CdCo$_3$Ge$_2$ (P6/mmm) | LDA | formation energy: -0.17 eV/atom
MnGa$_2$Al$_6$ (P$\bar{6}$2m) | LAK (remark: doubtful: it includes the strain energy of another functional's geometry) | formation energy: 0.08 eV/atom
CdSiF$_6$ (R$\bar{3}$) | r2SCAN+D3(BJ)-ATM | formation energy: -3.10 eV/atom
NaAlSe$_2$ (I$\bar{4}$2d) | MS2 (remark: doubtful: it includes the strain energy of another functional's geometry) | formation energy: -1.14 eV/atom
Mo$_2$Rh$_3$Ag$_3$ (Amm2) | AM05 (remark: doubtful: it includes the strain energy of another functional's geometry) | formation energy: 0.28 eV/atom
magnesium orthosilicate (Mg$_2$SiO$_4$) (P$\bar{3}$m1) | SOGGA | formation energy: -2.80 eV/atom [experimental value: Mg2SiO4 (forsterite, Pnma): formation enthalpy = -2176.9 kJ/mol (298 K)]
Y$_2$Sc$_2$InN$_5$ (R3m) | rev-vdW-DF2 (remark: doubtful: it includes the strain energy of another functional's geometry) | formation energy: -1.60 eV/atom
Ca$_2$RuZn$_6$ (P$\bar{3}$m1) | SevenNet-l3i5 (machine-learned potential) | formation energy: -0.21 eV/atom
B1 strontium telluride | RPA@r2SCAN | formation energy: -2.02 eV/atom
TiNbNi (Ima2) | SCAN (remark: doubtful: it includes the strain energy of another functional's geometry) | formation energy: -0.28 eV/atom
Ca$_3$In$_2$Ge (Cmmm) | PBEsol | formation energy: -0.54 eV/atom
AlSc2In2N5 (Imm2) | BLYP (remark: doubtful: it includes the strain energy of another functional's geometry) | formation energy: -0.91 eV/atom
CsNaHgSe$_2$ (I$\bar{4}$m2) | vdW-DF-C09 | formation energy: -1.02 eV/atom
TiTa2VC3 (R3m) | HSE06 | formation energy: -0.72 eV/atom
AgCd$_2$AlS$_4$ (I$\bar{4}$2m) | PBEsol | formation energy: -0.71 eV/atom
Mg$_2$Cd$_2$S$_3$Te (R3m) | LDA (remark: doubtful: it includes the strain energy of another functional's geometry) | formation energy: -0.88 eV/atom
Pt$_2$B (P6$_3$/mmc) | LDA | formation energy: -0.19 eV/atom
Cd$_3$Se$_2$Te (C222) | PBEsol | formation energy: -0.50 eV/atom
TiMo$_6$ (R$\bar{3}$m) | HSE06 | formation energy: -0.10 eV/atom
Cd$_3$SSe$_2$ (Cc) | PBEsol | formation energy: -0.59 eV/atom
Li$_2$GeSe$_3$ (Imm2) | HSE06 | formation energy: -0.87 eV/atom
Sc$_5$Al$_2$N$_7$ (R$\bar{3}$m) | PET-OMAD-S (machine-learned potential) | formation energy: -1.84 eV/atom
Y$_2$ScIn$_2$ (Immm) | r2SCAN | formation energy: -0.51 eV/atom
LiBiS2 (R-3m) | r2SCAN | formation energy: -0.72 eV/atom